DFT results

Ge8SnSe7 (space group P1) (two solute atoms near each other) was studied in r²SCAN+rVV10, where its closest separation of the Sn atom pair equals 3.084 Å.